| compound | symmetry | theory | theoretical electronic band gap [eV] |
|---|---|---|---|
| RaSnSeS2 | Pnma | HSE06+D3 | 1.5 |